First-principles data

a search for hops corrected in HSE06 (with a learned potential, which alone relaxed some or all structures) predicts that trigonal Mg2SrSb2 (space group P-3m1) (ion: Mg, by: vacancy, directions: 1) has an activation energy for magnesium migration by the vacancy mechanism along the most favourable path, calculated with HSE06 of 0.65 eV.